DFT results

scheelite-type LaMo$_{2}$NaO$_{8}$ (space group I-4, no. 82) / r²SCAN / quadrupole coupling size (La) 37.4 MHz / highest NQR line (La) 8.01 MHz
VMo2B2 (space group Cmmm) / r²SCAN / quadrupole coupling size (Mo) 0.821 MHz / highest NQR line (Mo) 0.242 MHz / field gradient Vzz (B) 0.21 ×10²¹ V/m² / field gradient's asymmetry (B) 0.20 / quadrupole coupling size (B) 0.206 MHz / highest NQR line (B) 0.103 MHz